Computed values

r²SCAN gives K₂Hg₃F₈ [C2/m] a nearest neighbours (Hg–F) of 2.27 Å and a nearest neighbours (K–F) of 2.61 Å. r²SCAN predicts that Mg₂NbN₃ [C2/c] has a field gradient Vzz (Mg) of -0.39 ×10²¹ V/m², a field gradient's asymmetry (Mg) of 0.96, a quadrupole coupling size (Mg) of 1.88 MHz, a highest NQR line (Mg) of 0.500 MHz, a field gradient Vzz (Nb) of 0.99 ×10²¹ V/m² and a field gradient's asymmetry (Nb) of 0.66. r²SCAN predicts that Ba3CaGa3 [P63/mmc] has an interband ε2 (3 eV) of 13 and an interband ε2 (5 eV) of 3.1. r2SCAN+U gives Ca₂FeVO₆ [P2₁/c] a mean Bader basin volume (Ca) of 11.1 Å³, a mean Bader basin volume (Fe) of 7.3 Å³, a mean Bader basin volume (V) of 6.1 Å³ and a mean Bader basin volume (O) of 12.2 Å³.